Boltzmann equation in r2SCAN, with O's mass set to 64 run on La3GdO [Pm-3m], temperature: 300, mass of: O, mass: 64.0 finished: r²SCAN BTE mode-averaged phonon linewidth normalized by frequency at 300 K with mass substitution on one element = 1.40 %, wave-like tunneling fraction of the lattice thermal conductivity at 300 K from the Boltzmann transport equation in r2SCAN with the mass of one element altered = 2.00 %, relative weight of four-phonon processes in the scattering of heat-conducting phonons at 300 K after changing the mass of one atomic species (r2SCAN Boltzmann transport) = 10.0 %, phonon mean free path at 50% cumulative lattice thermal conductivity at 300 K (BTE, r2SCAN, one element's mass changed) = 20.6 nm
Boltzmann equation in r2SCAN+rVV10, with Li's mass set to 35.5 run on LiCl [P63mc], temperature: 300, grain: 20, mass of: Li, mass: 35.5 finished: r²SCAN BTE mode-averaged phonon linewidth normalized by frequency at 300 K with mass substitution on one element = 2.65 %
Boltzmann equation in r2SCAN, with Na's mass set to 6.9 run on NaBa₃Ti₅Ta₃O₂₁ [Cmc2₁, orthorhombic], temperature: 300, mass of: Na, mass: 6.9 finished: r²SCAN BTE mode-averaged phonon linewidth normalized by frequency at 300 K with mass substitution on one element = 6.82 %, wave-like tunneling fraction of the lattice thermal conductivity at 300 K from the Boltzmann transport equation in r2SCAN with the mass of one element altered = 67.85 %, relative weight of four-phonon processes in the scattering of heat-conducting phonons at 300 K after changing the mass of one atomic species (r2SCAN Boltzmann transport) = 16.3 %, phonon mean free path at 50% cumulative lattice thermal conductivity at 300 K (BTE, r2SCAN, one element's mass changed) = 14.3 nm
Boltzmann equation in r2SCAN, with Sc's mass set to 178.5 run on Sc₃AlN₂ [P6₃/mmc, hexagonal], temperature: 300, mass of: Sc, mass: 178.5 finished: r²SCAN BTE mode-averaged phonon linewidth normalized by frequency at 300 K with mass substitution on one element = 3.10 %, wave-like tunneling fraction of the lattice thermal conductivity at 300 K from the Boltzmann transport equation in r2SCAN with the mass of one element altered = 2.00 %, relative weight of four-phonon processes in the scattering of heat-conducting phonons at 300 K after changing the mass of one atomic species (r2SCAN Boltzmann transport) = 13.0 %, phonon mean free path at 50% cumulative lattice thermal conductivity at 300 K (BTE, r2SCAN, one element's mass changed) = 36.5 nm
Boltzmann equation in r2SCAN, with Te's mass set to 183.8 run on NiTeO₄ [P2/c, monoclinic], temperature: 300, mass of: Te, mass: 183.8 finished: r²SCAN BTE mode-averaged phonon linewidth normalized by frequency at 300 K with mass substitution on one element = 0.95 %, wave-like tunneling fraction of the lattice thermal conductivity at 300 K from the Boltzmann transport equation in r2SCAN with the mass of one element altered = 1.51 %, relative weight of four-phonon processes in the scattering of heat-conducting phonons at 300 K after changing the mass of one atomic species (r2SCAN Boltzmann transport) = 2.8 %, phonon mean free path at 50% cumulative lattice thermal conductivity at 300 K (BTE, r2SCAN, one element's mass changed) = 74.2 nm
Boltzmann equation in r2SCAN, with Mg's mass set to 182.4 run on MgVO₃ [Cmcm, orthorhombic], temperature: 300, mass of: Mg, mass: 182.4 finished: r²SCAN BTE mode-averaged phonon linewidth normalized by frequency at 300 K with mass substitution on one element = 2.17 %, wave-like tunneling fraction of the lattice thermal conductivity at 300 K from the Boltzmann transport equation in r2SCAN with the mass of one element altered = 2.54 %, relative weight of four-phonon processes in the scattering of heat-conducting phonons at 300 K after changing the mass of one atomic species (r2SCAN Boltzmann transport) = 10.8 %, phonon mean free path at 50% cumulative lattice thermal conductivity at 300 K (BTE, r2SCAN, one element's mass changed) = 51.9 nm
Boltzmann equation in r2SCAN, with O's mass set to 128 run on LaSnO [P4/nmm, tetragonal], temperature: 300, mass of: O, mass: 128.0 finished: r²SCAN BTE mode-averaged phonon linewidth normalized by frequency at 300 K with mass substitution on one element = 4.05 %, wave-like tunneling fraction of the lattice thermal conductivity at 300 K from the Boltzmann transport equation in r2SCAN with the mass of one element altered = 3.75 %, relative weight of four-phonon processes in the scattering of heat-conducting phonons at 300 K after changing the mass of one atomic species (r2SCAN Boltzmann transport) = 14.7 %, phonon mean free path at 50% cumulative lattice thermal conductivity at 300 K (BTE, r2SCAN, one element's mass changed) = 8.6 nm
Boltzmann equation in r2SCAN+rVV10, with Mg's mass set to 65.4 run on MgMnTe₂ [P-4m2, tetragonal], temperature: 300, mass of: Mg, mass: 65.4 finished: r²SCAN BTE mode-averaged phonon linewidth normalized by frequency at 300 K with mass substitution on one element = 1.10 %, wave-like tunneling fraction of the lattice thermal conductivity at 300 K from the Boltzmann transport equation in r2SCAN with the mass of one element altered = 1.00 %, relative weight of four-phonon processes in the scattering of heat-conducting phonons at 300 K after changing the mass of one atomic species (r2SCAN Boltzmann transport) = 31.0 %, phonon mean free path at 50% cumulative lattice thermal conductivity at 300 K (BTE, r2SCAN, one element's mass changed) = 166.8 nm
Boltzmann equation in r2SCAN+rVV10, with Ga's mass set to 7 run on Hf2GaN [P63/mmc], temperature: 300, mass of: Ga, mass: 7.0 finished: r²SCAN BTE mode-averaged phonon linewidth normalized by frequency at 300 K with mass substitution on one element = 0.27 %, wave-like tunneling fraction of the lattice thermal conductivity at 300 K from the Boltzmann transport equation in r2SCAN with the mass of one element altered = 0.05 %, relative weight of four-phonon processes in the scattering of heat-conducting phonons at 300 K after changing the mass of one atomic species (r2SCAN Boltzmann transport) = 14.4 %, phonon mean free path at 50% cumulative lattice thermal conductivity at 300 K (BTE, r2SCAN, one element's mass changed) = 148.0 nm